Formula & System & Method & On-site force constant of Se (softest direction) [eV/Å²] & On-site force constant of Se (intermediate direction) [eV/Å²] & On-site force constant of Se (stiffest direction) [eV/Å²] \\
\hline
baddeleyite-type hafnium dioxide & Se_O defect, 3-coordinated O site, charge-neutral, Se off-centre & GGA-PBEsol & 8.7 & 11.8 & 30.9 \\